Simulation summary

With r²SCAN with HSE06 band edges, we obtain for C on the N site (C_N) in orthorhombic N2SiZn (Wyckoff position 4a (0.11, 0.15, 0.41)) an E_ZPL (electron capture, initial charge 0) of 2.99 eV, a relaxation energy E_rel (electron capture, initial charge 0) of 0.61 eV, a mean phonon energy E_ph for capture of an electron by the 0 charge state of 77 meV, a lower bound on the HR factor for electron capture at charge 0 of 8.0, a classical ΔE_b for nonradiative electron capture at charge 0 of 2.30 eV and a peak photon energy emitted if electron capture by the 0 charge state is radiative of 2.38 eV.